Calculated properties

DFT (r2SCAN) gives Li4GeO4 (#63) an energy to give off O2 of 7.44 eV per molecule and a mass that the first step gives off as O2 of 19.5 %. DFT (r2SCAN) gives Ba2MnNbO6 (I4/mmm) (remark: the crystal is unstable) an energy to give off O2 of 6.68 eV per molecule. DFT (r2SCAN) gives CrK2O4 (#12) (remark: the crystal is unstable) an energy to give off O2 of 4.97 eV per molecule.